Compound & Symmetry & System & Method & Remark & Result \\
\hline
protolytic ligand substitution of PtCl2(CO)2(g) with CH3C(O)OH(g) that produces Pt(CH3C(O)O)Cl(CO)2(g) and releases HCl(g) & - & - & CCSD(T)//ωB97X-D3(BJ) & the same calculation in ωB97M-V missed its lab check on transition metals' reaction enthalpies; a species has a lower, rearranged form & reaction enthalpy at 298 K 63.1 kJ/mol \\
atomic Al adsorbed on Al-terminated Ni2Al3(10-11) & - & - & r²SCAN+rVV10//rev-vdW-DF2 & the same calculation in rev-vdW-DF2 missed its lab check & formation energy (against Al(s)) 0.00 eV \\
Ga7AlAs8 & F-43m & K on Al's site, an ordered alloy & HSE06 & - & distance from the K atom to its nearest neighbour, As (charge 0) 2.82 Å; displacement of the K atom from the lattice site (charge 0) 1.10 Å; distance from the K atom to its nearest neighbour, As (charge -1) 2.80 Å; displacement of the K atom from the lattice site (charge -1) 1.02 Å; distance from the K atom to its nearest neighbour, As (charge -2) 2.87 Å; displacement of the K atom from the lattice site (charge -2) 0.98 Å \\
WSi$_2$(s) formation via WO$_2$Cl$_2$(g) + 12 SiHCl$_3$(g) → WSi$_2$(s) + 8 SiCl$_4$(g) + 2 SiCl$_3$OH(g) + 5 H$_2$(g) & - & - & CCSD(T) with measured sublimation enthalpies and rev-vdW-DF2's formation energy of the solid & - & reaction enthalpy at 298 K -4.23 eV \\
wurtzite GaN & - & $\mathrm{Zn_{Ga}}$–$\mathrm{Fe_{Ga}}$ complex, M$_{tot}$ = 4 μ_B at q = 0, M$_{tot}$ = 5 μ_B at q = -1, metastable state at q = 0 & HISS & such barriers missed their lab check, and real ones can be far lower & classical capture barrier from the configuration-coordinate curves (electron capture at charge 0) 2.17 eV; Marcus capture barrier (hole capture at charge -1) 0.02 eV \\
a-GaZnO (Ga:Zn = 1:2) & - & O atom (bonded to 2 Ga and 2 Zn; 3.93 Å from the defect) at interstitial H (charge -1; as H on metal; nearest metals Zn at 1.7 Å, Zn at 1.7 Å, Zn at 2.6 Å, Ga at 2.7 Å and Zn at 2.7 Å) & HSE06 on r²SCAN geometries & such values missed their lab check; a learned potential made the glass; usually not the lowest form at this charge & quadrupole coupling C_Q of ¹⁷O 3.17 MHz \\
anatase TiO2 & I41/amd & Y on Ti's site, net spin 1 μB at charge 0 and 0 μB at charge -1 & DD-r²SCAN & the same atoms are lower as another defect & mass-weighted displacement ΔQ between the charge states (0/-1) 2.99 amu^½ Å; largest displacement of an atom between the charge states (0/-1) 0.25 Å \\
organosilicate glass (SiCOH) with one methyl group to each Si (modelled as Si22C22O33H66) & - & reaction Si-O + H2S → Si-SH + H-O of one molecule with one Si-O bond, at one 1.63 Å bond picked as typical, with the attacked Si bonded to 3 O and 1 C, and the leaving O to 2 Si at an angle of 133° to the bond & r²SCAN+rVV10 & barely checked against measurements; the glass is a bond-switching model; probably about 0.2 eV too low, to judge by coupled cluster on molecules & transition-state energy (relative to the free gas and the empty glass) 1.71 eV; activation barrier (from the molecule's lowest state beside the bond) 1.74 eV \\
initially bare Ru(0001), then modified (added N: 1.3 per nm²) & - & recoil ejection of N from the surface, kick along the outward normal to the N atom, which has 3 N-Ru bonds to the surface and is outermost, 0.76 nm² cell at 0 K, one trajectory after a recoil of 6.583 eV & r²SCAN molecular dynamics & - & rise of the N (at 5.9 fs) 0.53 Å; rise of the N (at 13.69 fs) 1.05 Å; rise of the N (at 26.27 fs) 1.57 Å; rise of the N (at 42.99 fs) 2.05 Å; rise of the N (at 65.45 fs) 2.54 Å \\
non-crystalline In–Ga–Zn oxide with [In]:[Ga]:[Zn] = 1:1:2 & - & O atom (bonded to 2 In and 2 Zn; 3.06 Å from the defect) at interstitial H (charge -1; as H on metal; nearest metals Zn at 1.6 Å, Zn at 1.9 Å, Ga at 2.5 Å, Zn at 2.6 Å and Ga at 3.0 Å) & r2SCAN & such values missed their lab check; a learned potential made the glass; usually not the lowest form at this charge; the sign means little, as η is near 1 & quadrupole coupling C_Q of ¹⁷O -3.11 MHz; field-gradient asymmetry η 0.96 \\
monoclinic HfO$_2$ & - & $\mathrm{Y_{Hf}}$–$\mathrm{Sn_{Hf}}$ complex, charge 0, spin 1/2, about C1 symmetry, nucleus: Y with 7 O at 2.15 to 2.39 Å, part of the defect, 4.5 Å from the atom with the most spin & r²SCAN on HSE06 geometries & the isotropic part lacks core polarization & isotropic ⁸⁹Y hyperfine coupling a -11.3 MHz; axial ⁸⁹Y hyperfine coupling b (A∥ = a + 2b) -2.93 MHz \\
α-Al$_2$O$_3$ (1$\bar{1}$02) surface without adsorbates & - & etch step (*F)2(*O)(*OH)2AlF → the surface without it + AlF3(g) (AlF3 leaving; once the site has reacted with 3 HF), 1.22 nm² surface cell & RPBE//r²SCAN+rVV10 & not checked against measurements; it's only for a move to another site; other bonds change too; the saddle may be that of another motion & overall barrier (largest rise from any state to a later one, desorption included) 2.78 eV \\
CH$_2$ adsorbed on the Mo(110) surface precovered with 2.9 × 10^14 (CH$_3$)$_3$CN/cm² & - & surface cell area 1.75 nm² & optB88-vdW//rev-vdW-DF2 & the same calculation in rev-vdW-DF2 missed its lab check on clean surfaces; the clean surface's cell may differ in width & change in adsorption energy from the clean surface (positive if weaker) 0.10 eV \\
amorphous SiO$_2$ surface model (OH coverage = 4.1 nm⁻²) & - & band of the Si-O stretch of OH bonded to Si (the 3rd highest in wavenumber of 3 such; one mode per cell) at the reacting site after the step (O)2Hf(NEtMe)2* + H2O → (O)2Hf(NEtMe)(OH)* + HNEtMe (earlier: Hf(NEtMe)4 binds at O-H and loses NEtMe as HNEtMe, then the grafted group loses NEtMe as HNEtMe to another O-H), cell area 1.5 nm² & PBEsol & not checked against measurements; one small patch, and a learned potential made the glass; the product may have lower forms; rough, from few k-points & infrared intensity (per cell, summed over both in-plane directions) 220 km/mol \\
individual Ge atom on the (0001) surface of Mg & - & - & transition-state theory on r²SCAN+rVV10 & this method missed its lab check on barriers; the prefactor is assumed, and may be tenfold off & rate per path of exchange with a surface atom (25 °C) 140000 s⁻¹; rate per path of exchange with a surface atom (100 °C) 4.1e+06 s⁻¹; rate per path of exchange with a surface atom (250 °C) 1.9e+08 s⁻¹; rate per path of exchange with a surface atom (400 °C) 1.6e+09 s⁻¹ \\
non-crystalline In–Ga–Zn oxide with [In]:[Ga]:[Zn] = 2:3:1 & - & Ga atom (neighbours O at 1.91, 1.94, 1.95 and 2.01 Å; H at 1.65 Å; nearest metal In at 2.87 Å; 1.65 Å from the defect) at an O vacancy with one H 2.0 Å away (charge -1; as H on metal; the missing O was bonded to 1 In and 2 Ga; the metals nearest to the vacant site are In at 1.5 Å, Ga at 2.0 Å, Ga at 2.6 Å, Zn at 3.3 Å and Ga at 3.4 Å) & LAK ΔSCF on r²SCAN geometries & not checked against measurements; a learned potential made the glass; it may ionize in a larger cell; metals trap two of the electrons, and in HSE06 such forms are almost never as stable as charge +1; without the cell's charged background, about 0.2 eV higher per unit of positive charge & core-level Ga 2p binding-energy shift (relative to its element's mean in the defect-free film) -0.71 eV \\